We ran ωB97M-V without VV10//ωB97X-D3(BJ) on gaseous SeOF2 (name: difluorooxoselenium) (remark: not checked against measurements) and found that its average static electronic dipole polarizability is 4.71 Å³.
When a C atom (in C6H6N; bonded to H and 2 C, and to 2 W of the surface) of the adsorbed product of the step aniline → NHPh* + H* (aniline dissociates at a bond to H) on bare W(110) (coverage 0.88 per nm²) is calculated with r²SCAN+rVV10 (remark: the product may have lower forms), the bonded C–H distance is 1.09 Å, the shortest C–C bond length is 1.46 Å, the largest bond length d(C–C) is 1.47 Å, the closest C–W contact distance to the surface is 2.47 Å, the d_max(C–W_surf) is 2.70 Å and the z coordinate relative to the highest non-hydrogen atom of the slab without adsorbate is 2.1 Å.
We ran r²SCAN on a recoiling Ge atom in SiGe in F-43m (bonded to 4 Si, 144-atom cell at 0 K, kicked along [0.17 -1 0.01], 48° from pointing at a bonded neighbour, on a line that passes 1.6 Å from the Si atom 4.3 Å ahead, one trajectory after a recoil of 18.8 eV) (remark: not checked against measurements) and found that its E_stored (relaxed defect configuration) is 6.86 eV.
We ran r²SCAN+rVV10 on the reaction C6H17N2Si* + H2 → SiMe2(NMe2)2 + H* at a full inhibitor layer of bis(dimethylamino)dimethylsilane (bound by SiMe2(NMe2)2 → SiC6H17N2* + ½ H2; 2.0 per nm²) on clean molybdenum (110) surface (A = 1.54 nm² per cell) (remark: this method missed its lab check on layers' densities and losses) and found that its energy change of reaction from isolated reactants to adsorbed products is -0.44 eV, its ΔEr for non-interacting reactants going to non-interacting products is 0.35 eV and its by-product desorption energy is 0.79 eV.